crystal, case, theory, remark, "difference of the Y 3d binding energy from that of gaseous YF3 (the solid's counted from the valence band maximum of monoclinic HfO2, and the gas's from the vacuum level) [eV]"
amorphous SiO2 with a monoclinic HfO2(001) overlayer, added Y atom (bonded to 7 O at 2.06 to 2.74 Å; 1.0 Å into the monoclinic HfO2 from the interface) at Y on Hf's site (charge +1; 1.0 Å into the monoclinic HfO2 from the interface) in a stack, r²SCAN ΔSCF on HSE06 geometries, atoms' shifts narrowly missed their lab check; one small model of the interface; not converged with the cell's size, -10.40